Simulation summary

rutile GeO2 (P42/mnm), As on Ge's site next to Si on Ge's site, charge 0, spin 1/2, about C2v symmetry, nucleus: Ge with 6 O at 1.86 to 1.91 Å, 3.48 Å from the atom with the most spin, mean of 2 alike by r²SCAN on HSE06 geometries (remark: this charge is never the stable one; the isotropic part lacks core polarization) => isotropic hyperfine coupling A_iso of the ⁷³Ge nucleus -23.0 MHz, ⁷³Ge anisotropic hf coupling A_aniso (A∥ = A_iso + 2A_aniso) -0.25 MHz
zinc blende Si0.5Ge0.5 (F-43m, cubic), tungsten in an interstitial position, an ordered alloy, charge +1, spin 1/2, about C3v symmetry, nucleus: Ge with 4 Si at 2.40 to 2.52 Å and 1 W at 2.79 Å, 2.79 Å from the atom with the most spin, mean of 3 alike by DD-PBE0 on HSE06 geometries (remark: sensitive to the k-mesh; the isotropic part lacks core polarization) => isotropic hyperfine coupling A_iso of the ⁷³Ge nucleus -1.33 MHz, ⁷³Ge anisotropic hf coupling A_aniso (A∥ = A_iso + 2A_aniso) -3.64 MHz
alpha-Ge, substitutional copper, at the measured lattice, charge -2, spin 1/2, about Cs symmetry, nucleus: Ge with 4 Ge at 2.45 to 2.47 Å, 5.95 Å from the atom with the most spin, mean of 2 alike by PBEsol on HSE06 geometries (remark: probably depends on the cell's size; sensitive to the k-mesh; the isotropic part lacks core polarization) => isotropic hyperfine coupling A_iso of the ⁷³Ge nucleus -10.2 MHz, ⁷³Ge anisotropic hf coupling A_aniso (A∥ = A_iso + 2A_aniso) -1.86 MHz